Calculated properties

compound & space group & case & method & remark & result \\
\hline
K2MgV2O7 & P42/mnm & - & r²SCAN+U & - & density 2.64 g/cm³; energy above competing phases -3 meV/atom \\
cubic Rb4Au3Br & Im-3m, #229 & - & r²SCAN & - & volume 35.1 Å³ per atom \\
monoclinic Li3MoO4 & Pc, #7 & - & r²SCAN+U & - & density 4.08 g/cm³; energy above competing phases 19 meV/atom \\
monoclinic Tb3Ge2ReO12 & C2/c, #15 & - & r²SCAN & - & formation energy -2.76 eV per atom \\
tetragonal Fe4GeSe6 & P-4m2, #115 & - & r²SCAN & - & largest atomic moment 3.02 μB; magnetisation 0.00 T; lead of parallel spins over the best other order -322 meV per magnetic atom \\
cubic Ni3Ga4 & Ia-3d, #230 & - & r²SCAN & - & shear modulus 77 GPa; Young's modulus 198 GPa \\
orthorhombic Tl2Nb2O7 & Ima2, #46 & - & Meep, on r²SCAN with the gap of HSE06 & - & wire-grid extinction ratio at 248 nm 41.2 dB; wire-grid transmittance at 248 nm 37 % \\
tetragonal Ta3W4GeSi13 & I4mm, #107 & - & Meep, on r²SCAN+rVV10 & - & wire-grid transmittance at 365 nm 58 % \\
trigonal Li2Be4CN2 & P-3m1, #164 & - & HSE06+D3 & - & net magnetic moment 0.00 μB per atom \\
trigonal CaNiCo2O6 & P-31m, #162 & (11-21) surface, ISPIN = 1 & r²SCAN+rVV10 & may be polar & surface energy 1.71 J/m² \\
Gd3PS3 & Pm-3m & - & r²SCAN & - & bulk modulus 79 GPa \\
tetragonal Sr2AgCu2V3O12 & I4_1/a, #88 & temperature: 300 & Boltzmann equation in r²SCAN & without scattering by spins & mean lattice thermal conductivity at 300 K by the Boltzmann equation in r2SCAN 1.16 W/(m K); lattice thermal conductivity in its worst direction at 300 K by the Boltzmann equation in r2SCAN 1.00 W/(m K); ratio of the best direction's lattice thermal conductivity to the worst's at 300 K by the Boltzmann equation in r2SCAN 1.24 \\
monoclinic CaDy3Mn4B16 & Pm, #6 & - & r²SCAN & 4f moments left out & net magnetic moment 0.01 μB per atom \\
tetragonal La3Ti4Si2N11 & P4bm, #100 & (111) surface & r²SCAN & - & surface energy 1.44 J/m² \\
hexagonal Ti3S4 & P6_3/m, #176 & - & GGA-PBEsol & - & bulk modulus 83 GPa \\
Ta3Nb3V2Ir8Ge8 & Pmm2 & - & r²SCAN & - & net magnetic moment 0.00 μB per atom \\
rhombohedral Si3As4O12 & R3c, #161 & (10-14) surface & r²SCAN+rVV10 & - & surface energy 0.54 J/m² \\
GeAsTe3 & R3m & spin-orbit: if heavy & Eliashberg theory (on r²SCAN's linear response, with PBEsol's spin-orbit correction) & - & superconducting temperature by isotropic Eliashberg theory in r2SCAN, with any correction for spin-orbit coupling 3.0 K; superconducting temperature by anisotropic Eliashberg theory in r2SCAN, with any correction for spin-orbit coupling 3.2 K; electron-phonon coupling λ 0.81; logarithmic mean energy of the phonons that couple 7.0 meV; Sommerfeld coefficient γ in r2SCAN, with any correction for spin-orbit coupling 11.51 mJ/(mol K²); London penetration depth without defects in r2SCAN, with any correction for spin-orbit coupling 81 nm \\
monoclinic HfZrC & C2/m, #12 & (201) surface & r²SCAN & - & surface energy 1.98 J/m² \\
orthorhombic LiY2Mg2AlB12 & Pmm2, #25 & (112) surface & r²SCAN & - & surface energy 1.95 J/m² \\
cubic UCo & I2_13, #199 & - & r²SCAN, Reuss's bound at 300 K & - & Reuss bulk modulus at 300 K by r2SCAN 204.5 GPa \\
Mg3Zn3Mn2Mo7ON14 & P3m1 & temperature: 300 & r²SCAN & - & share of the heat-carrying phonons' scattering that is by four-phonon collisions at 300 K by the Boltzmann equation in r2SCAN 12.9 %; free path beyond which half of the heat is carried at 300 K by the Boltzmann equation in r2SCAN 17.9 nm; rise in the lattice thermal conductivity in r2SCAN at 300 K with one isotope of each element 17.8 % \\
PtHfO4 & Pnma & - & HSE06 & - & computed least direct gap 3.60 eV \\
cubic Nb6AlSn & Pm-3, #200 & - & r²SCAN & - & bulk modulus 166 GPa \\